First-principles data

We ran DFT-r2SCAN on TiC contact, (111) face, on the (0001̄) face of 4H-SiC, with boron on silicon sites at the interface (3.05×10¹⁴ per cm²) (remark: a lone dopant may differ; an idealized interface; this method failed its lab check on Si and Ge) and found that its energy relative to the main interface site (in place of Si, in the interior of 4H-SiC) is 1.61 eV, its energy relative to the main interface site (in place of Si, in the sixth atomic layer of 4H-SiC) is 1.16 eV, its energy relative to the main interface site (in place of Si, in the fourth atomic layer of 4H-SiC) is 0.60 eV and its energy relative to the main interface site (in place of Si, in the second atomic layer of 4H-SiC) is 0.00 eV.